Calculated properties

| compound | space group | case | method | remark | isotropic part of the ²⁵Mg hyperfine tensor [MHz] | b(²⁵Mg) = (A∥ − a)/2 [MHz] |
|---|---|---|---|---|---|---|
| β-gallium(III) oxide | No. 12 | Mg at the Ga position neighboring Mg at the Ga position (Mg_{Ga}–Mg_{Ga}), charge +1, spin 3/2, on the Ga site with 6 O at a mean 2.00 Å and the Ga site with 6 O at a mean 2.00 Å, about C1 symmetry, nucleus: Mg with 6 O at 1.97 to 2.15 Å, part of the defect, 2.15 Å from the atom with the most spin | DD-PBE0 on HSE06 geometries | the isotropic part lacks core polarization | 1.27 | 0.08 |
| MgO (magnesium oxide) | No. 225 | Ga at the Mg position neighboring a missing Mg atom (Ga_{Mg}–v_{Mg}), charge +1, spin 1, about C2v symmetry, nucleus: Mg with 6 O at 2.01 to 2.23 Å, 2.23 Å from the atom with the most spin, mean of 2 alike | HSE06 hybrid DFT | the isotropic part lacks core polarization | 2.82 | -0.42 |